Computed values

La4 Mn3 Ru1 Si4 (space group P-4m2) by DFT (r2SCAN) → logarithmic derivative of the magnetic moment with respect to volume 0.53, modulus of hydrostatic compression 57.2 GPa
Mn1 Ru1 Si2 Y1 (space group I-4m2) by DFT (r2SCAN) → Y 4d partial density of states at the Fermi level per eV per Y atom 0.30, Mn 3d partial density of states at the Fermi level per eV per Mn atom 0.23, Ru 4d partial density of states at the Fermi level per eV per Ru atom 0.39, Si 3p partial density of states at the Fermi level per eV per Si atom 0.11